Calculated properties

According to DFT-r2SCAN, BaV2O6 (P-31m) has an elastic stiffness C11 of 226 GPa, an elastic stiffness C12 of 134 GPa, an elastic stiffness C13 of 47.3 GPa, an elastic stiffness C33 of 99.9 GPa, an elastic stiffness C44 of 26.9 GPa and an elastic stiffness C15 of 25.2 GPa.
According to DFT-r2SCAN, triclinic Cu5Mo3O30Sr10W2 (P-1) has a V/N of 12.4 Å³/atom.
According to DFT-r2SCAN, tetragonal Ir5Si2SnY2 (P4/mbm) has a density of states at the Fermi level of 0.28 per eV per atom.
At the r²SCAN+rVV10 level, triclinic C13H14BrCuN3O6 (P-1) shows a 2p orbital population per N atom (occupied states) of 3.0, an occupied N 2p band centre relative to the VBM of -6.05 eV, a 1s orbital population per H atom (occupied states) of 0.6, an occupied H 1s band centre relative to the VBM of -6.58 eV, a 3d orbital population per Cu atom (occupied states) of 9.3 and an occupied Cu 3d band centre relative to the VBM of -2.40 eV.
According to DFT-r2SCAN, rhombohedral Au2Sr4Zn (R-3m) has a density of states at the Fermi level of 0.92 per eV per atom.
At the DFT-r2SCAN level, tetragonal In2Ni9Sn (P4/mmm) shows a Ni–Ni nearest-neighbor distance of 2.60 Å, a shortest Ni–Sn distance of 2.60 Å and a shortest Ni–In distance of 2.61 Å.
According to DFT-r2SCAN, rhombohedral La3Rh7Zn2 (R-3m) has a bulk modulus of 146 GPa.
According to DFT-r2SCAN, Ca3PdIn3Ge2 (P-62m) has a ratio of absorption cross-section to particle volume for a small sphere suspended in water at wavelengths of 400 to 700 nm of 17 μm²/μm³ and a ratio of absorption cross-section to particle volume for a small sphere suspended in water at wavelengths of 700 to 1350 nm of 4.6 μm²/μm³.
According to r²SCAN+rVV10 shifted to the HSE06 gap, cubic Bi4Cu3La3 (I-43d) has a direct contribution to the absorption coefficient at 589 nm of 58 per μm and an ideal PCE at 0.5 μm absorber thickness (direct transitions only) of 14.2 %.
According to DFT-r2SCAN, hexagonal Sc6Y2Zr (P-62m) has a density of states at the Fermi level of 1.20 per eV per atom.
At the r²SCAN+U level, triclinic CrMnO8P2 (P1) shows a maximum spin moment within an atomic sphere of 3.29 μB.
At the r²SCAN+U+rVV10 level, monoclinic Cl6Ga2I2Mn (C2/m) shows a formation energy from the elements of -1.21 eV per atom.